Calculated properties

Ag2CuSn (P2_1/m), (010) surface, t_film = 6.9 Å by DFT (r2SCAN) (remark: doubtful) -> density of states N(E) averaged over approximately EF ± 0.2 eV 0.317 states/eV per atom
AuCuSn2 (P-3m1), (10-10) surface, t_film = 3.7 Å by DFT (PBEsol) -> density of states N(E) averaged over approximately EF ± 0.2 eV 0.542 states/eV per atom
fluorite-type CoSi2 (Fm-3m) by r²SCAN+rVV10 -> density of states N(E) averaged over approximately EF ± 0.2 eV 0.324 states/eV per atom, ⟨vF⟩ 7.867 10⁵ m/s
Nb (Im-3m), (001) surface, 19.6 Å film by DFT-LDA -> density of states N(E) averaged over approximately EF ± 0.2 eV 1.270 states/eV per atom
TaTiSi2, (100) film, about 10 Å thick (on the ordered crystal's own axes), with W for the outermost Ti by DFT (r2SCAN) (remark: doubtful) -> density of states N(E) averaged over approximately EF ± 0.2 eV 0.594 states/eV per atom
Ca2MgPdZn (Imm2), (100) surface, t_film = 6.5 Å by DFT (PBEsol) (remark: doubtful) -> density of states N(E) averaged over approximately EF ± 0.2 eV 0.619 states/eV per atom
WMo (Cmmm), (010) surface, t_film = 4.5 Å by DFT (r2SCAN) (remark: doubtful) -> density of states N(E) averaged over approximately EF ± 0.2 eV 1.120 states/eV per atom
LiAg2Ge (Fm-3m), (110) surface, t_film = 6.8 Å by DFT-LDA -> density of states N(E) averaged over approximately EF ± 0.2 eV 0.350 states/eV per atom